DFT results

HSE predicts that molybdic anhydride-II (ε_[100] = +1.5%, uniaxial) has a computed energy gap of 3.5 eV. Experiment gives unstrained MoO3 (Pnma) an optical gap of 3.05 eV. PBEsol+DMFT gives VRu5 (Cmmm, #65) a computed energy gap of 0.0 eV. r²SCAN gives Zr4Hf5Ti3V4 (I4mm, #107) a computed energy gap of 0.0 eV. mBJ predicts that Pb2ZrO2Se2 (I4/mmm, #139) has a computed energy gap of 1.8 eV.